{"formula": "CaHfO3 with the perovskite structure", "case": "0% biaxial strain in the (001) film plane, Pnma symmetry", "xc": "HSE06 on r2SCAN+rVV10 geometries", "remark": "not checked against measurements; functionals give different space groups", "computed band gap [eV]": 6.2}
{"formula": "Y-doped polar orthorhombic ZrO2 (Pca2₁) with Y on 6.25% of cation sites and charge-compensating vacancies on 1.56% of O sites", "case": "no applied stress, Zr30Y2O63 quasirandom supercell (one configuration), homogeneous reversal via polar-spacer layer interchange", "xc": "HSE06 on r2SCAN+rVV10 geometries", "computed band gap (at the transition state) [eV]": 5.1}
{"formula": "Cd-doped zinc-blende ZnO (50% of cations replaced)", "case": "fully relaxed, single Zn24Cd24O48 SQS", "xc": "HSE06 on r2SCAN+rVV10 geometries", "remark": "this method missed its lab check", "computed band gap (counting any defect levels) [eV]": 1.5}
{"formula": "tetragonal (P42/nmc) ZrO2 doped with Si on 3.12% of the cation sites, plus uncompensated vacancies on 1.56% of the O sites", "case": "fully relaxed, single Zr31SiO63 SQS", "xc": "r2SCAN meta-GGA", "remark": "not checked against measurements", "computed band gap (counting any defect levels) [eV]": 1.5}
{"formula": "strontium-doped Hf0.5Zr0.5O2, monoclinic P21/c polymorph, 3.12% cation-site substitution, 1.56% of O sites vacant as compensation", "case": "lattice-matched to the polar phase's (111) plane under +2% biaxial strain, own minimum-energy orientation, cation disorder from a single Zr16Hf15SrO63 SQS", "xc": "DFT-LDA", "remark": "not checked against measurements", "computed band gap (counting any defect levels) [eV]": 3.5}
{"formula": "(110) superlattice composed of the perovskites SrTiO3 and BaZrO3", "case": "1 and 1 cation planes in turn, stress-free, space group Fmm2", "xc": "r2SCAN+rVV10", "remark": "not checked against measurements", "computed band gap [eV]": 2.9}
{"formula": "Y-doped polar orthorhombic Hf0.5Zr0.5O2 (Pca2₁) with Y on 6.25% of cation sites and charge-compensating vacancies on 1.56% of O sites", "case": "(111) film, -3% epitaxial strain, one Hf15Zr15Y2O63 SQS supercell", "xc": "HSE06 on r2SCAN+rVV10 geometries", "remark": "not checked against measurements", "computed band gap (counting any defect levels) [eV]": 4.9}
{"formula": "polar orthorhombic (Pca21) Hf0.5Zr0.5O2 with Ce on 6.25% of the cation sites", "case": "ε = -3% (biaxial), (111) film, Hf15Zr15Ce2O64 SQS supercell, uniform P reversal along the tetragonal-mediated path", "xc": "HSE06 on r2SCAN+rVV10 geometries", "computed band gap (at the transition state) [eV]": 4.3}
{"formula": "α-PbO2-type TiO2 supercell (8 formula units) containing 2 La_Ti and 2 F_O substitutional defects", "case": "energetically most favorable arrangement found, stress-free cell (P-1)", "xc": "HSE06 on r2SCAN+rVV10 geometries", "remark": "not checked against measurements; the α-PbO2-type cell is partly reconstructed; the α-PbO2-type cell's phonons weren't tested", "computed band gap [eV]": 4.4}
{"formula": "tetragonal (P42/nmc) ZrO2", "case": "clamped to the polar phase's (011) plane at -1% biaxial strain, in its own lowest orientation", "xc": "DFT (PBEsol)", "remark": "not checked against measurements", "computed band gap [eV]": 4.0}
{"formula": "tetragonal P42/nmc ZrO2 with Zn substituting 6.25% of the cation sites and charge-compensating vacancies on 3.12% of the O sites", "case": "fully relaxed, single Zr30Zn2O62 SQS", "xc": "DFT (PBEsol)", "remark": "not checked against measurements", "computed band gap (counting any defect levels) [eV]": 3.9}
{"formula": "Ca-Zr co-doped wurtzite AlN with 8.33% Ca and 8.33% Zr on the cation sites", "case": "(0001) film, +3% epitaxial strain, one Al40Ca4Zr4N48 SQS supercell", "xc": "DFT (PBEsol)", "remark": "the same calculation in HSE06 missed its lab check", "computed band gap (counting any defect levels) [eV]": 2.2}
{"formula": "rs-AlN doped with 8.33 cation% Be and 8.33 anion% O", "case": "fully relaxed, single Al44Be4N44O4 SQS", "xc": "HSE06 on r2SCAN+rVV10 geometries", "remark": "this method missed its lab check", "computed band gap (counting any defect levels) [eV]": 6.2}
{"formula": "polar orthorhombic (Pca21) Hf0.5Zr0.5O2 with Sr on 3.12% of the cation sites and compensating vacancies on 1.56% of the O sites", "case": "stress-free, one quasi-random Zr16Hf15SrO63 cell, lowest unconstrained path found for polarization reversal in 32 formula units", "xc": "HSE06 on r2SCAN+rVV10 geometries", "computed band gap (at the transition state) [eV]": 5.7}
{"formula": "tetragonal P42/nmc Hf0.5Zr0.5O2 with Gd substituting 18.8% of the cation sites and charge-compensating vacancies on 4.69% of the O sites", "case": "fully relaxed, single Hf13Zr13Gd6O61 SQS", "xc": "HSE06 hybrid DFT", "remark": "not checked against measurements; the tetragonal cell is distorted, and is tetragonal only on average; nearer to cubic than to tetragonal; 4f levels left out", "computed band gap (counting any defect levels) [eV]": 5.6}
{"formula": "anatase modification of TiO2", "case": "-2% biaxially strained (100) film, Imma structure", "xc": "DD-PBE0 on r2SCAN+rVV10 geometries", "remark": "not checked against measurements", "computed band gap [eV]": 3.5}